Computed values

BLYP gives Sr2AlNbO6 (space group Fm-3m) a heat of formation of -3.13 eV/atom.